First-principles data

compound, space group, system, functional, surface energy γ [J/m2]
MgCd2S2Te, P3m1, "(11-20) surface, 4.2 Å film", HSE06, 0.25
Hf3Ti3GeSi2, "P-62m, #189", "(10-10) surface plane, 18.1 Å film", r2SCAN, 2.55